{"compound": "LaBiO3", "space_group": "Pnma", "method": "r²SCAN", "band center of the strongest IR absorption [cm^-1]": 393, "integrated IR intensity (strongest peak) [km/mol]": 754, "IR intensity summed over all modes [km/mol]": 4810, "highest polar LO phonon frequency [cm^-1]": 607}
{"compound": "orpiment (As2S3)", "method": "r²SCAN+rVV10 and r²SCAN", "band center of the strongest IR absorption [cm^-1]": 282, "integrated IR intensity (strongest peak) [km/mol]": 515, "IR intensity summed over all modes [km/mol]": 1155, "highest polar LO phonon frequency [cm^-1]": 396}
{"compound": "LiScP2O7", "space_group": "P21", "method": "r²SCAN", "band center of the strongest IR absorption [cm^-1]": 1113, "integrated IR intensity (strongest peak) [km/mol]": 1733, "IR intensity summed over all modes [km/mol]": 9469, "highest polar LO phonon frequency [cm^-1]": 1258}
{"compound": "Ag2HgS4Si", "space_group": "I-42m", "method": "r²SCAN", "band center of the strongest IR absorption [cm^-1]": 469, "integrated IR intensity (strongest peak) [km/mol]": 1618, "IR intensity summed over all modes [km/mol]": 2831, "highest polar LO phonon frequency [cm^-1]": 523}
{"compound": "open-framework Si (Si24)", "method": "r²SCAN", "band center of the strongest IR absorption [cm^-1]": 304, "integrated IR intensity (strongest peak) [km/mol]": 12.1, "IR intensity summed over all modes [km/mol]": 16.3, "highest polar LO phonon frequency [cm^-1]": 536, "expt.": "Si (Fd-3m): zone-centre LO phonon 15.5 THz (degenerate LO and TO at zone centre)"}
{"compound": "Er2(C2O4)(HPO3)2·4H2O", "space_group": "P-1", "method": "r²SCAN", "band center of the strongest IR absorption [cm^-1]": 3412, "integrated IR intensity (strongest peak) [km/mol]": 4656, "IR intensity summed over all modes [km/mol]": 22836, "highest polar LO phonon frequency [cm^-1]": 3700}
{"compound": "Cd4MgO5", "space_group": "I-4", "method": "r²SCAN", "band center of the strongest IR absorption [cm^-1]": 368, "integrated IR intensity (strongest peak) [km/mol]": 2193, "IR intensity summed over all modes [km/mol]": 5346, "highest polar LO phonon frequency [cm^-1]": 554}
{"compound": "HfO6SrTe", "space_group": "P-31c", "method": "r²SCAN", "band center of the strongest IR absorption [cm^-1]": 452, "integrated IR intensity (strongest peak) [km/mol]": 2171, "IR intensity summed over all modes [km/mol]": 6154, "highest polar LO phonon frequency [cm^-1]": 714}
{"compound": "CaO2Zn", "space_group": "P3121", "method": "r²SCAN", "band center of the strongest IR absorption [cm^-1]": 340, "integrated IR intensity (strongest peak) [km/mol]": 670, "IR intensity summed over all modes [km/mol]": 2259, "highest polar LO phonon frequency [cm^-1]": 631}
{"compound": "Fe2NiO8P2", "space_group": "P21/c", "method": "r²SCAN+U and HSE06", "band center of the strongest IR absorption [cm^-1]": 1043, "integrated IR intensity (strongest peak) [km/mol]": 1843, "IR intensity summed over all modes [km/mol]": 8161, "highest polar LO phonon frequency [cm^-1]": 1155}
{"compound": "BaMnO9Si3", "space_group": "P-6c2", "method": "r²SCAN+U and HSE06", "band center of the strongest IR absorption [cm^-1]": 927, "integrated IR intensity (strongest peak) [km/mol]": 4139, "IR intensity summed over all modes [km/mol]": 13399, "highest polar LO phonon frequency [cm^-1]": 1114}
{"compound": "Mn2SiO3(OH)2·H2O", "space_group": "Pca21", "method": "r²SCAN+U+rVV10 and HSE06", "band center of the strongest IR absorption [cm^-1]": 2826, "integrated IR intensity (strongest peak) [km/mol]": 3146, "IR intensity summed over all modes [km/mol]": 12810, "highest polar LO phonon frequency [cm^-1]": 3720}
{"compound": "S4Tl3V", "space_group": "I-43m", "method": "r²SCAN+rVV10 and r²SCAN", "band center of the strongest IR absorption [cm^-1]": 472, "integrated IR intensity (strongest peak) [km/mol]": 1173, "IR intensity summed over all modes [km/mol]": 2192, "highest polar LO phonon frequency [cm^-1]": 486}
{"compound": "Cu2HgS2SiTe2", "space_group": "C2", "method": "r²SCAN", "band center of the strongest IR absorption [cm^-1]": 409, "integrated IR intensity (strongest peak) [km/mol]": 617, "IR intensity summed over all modes [km/mol]": 2209, "highest polar LO phonon frequency [cm^-1]": 483}
{"compound": "BeCdS2", "space_group": "Pmc21", "method": "r²SCAN", "band center of the strongest IR absorption [cm^-1]": 398, "integrated IR intensity (strongest peak) [km/mol]": 570, "IR intensity summed over all modes [km/mol]": 1906, "highest polar LO phonon frequency [cm^-1]": 610}
{"compound": "CsF6GeNa", "space_group": "Pbcm", "method": "r²SCAN", "band center of the strongest IR absorption [cm^-1]": 603, "integrated IR intensity (strongest peak) [km/mol]": 287, "IR intensity summed over all modes [km/mol]": 1657, "highest polar LO phonon frequency [cm^-1]": 648}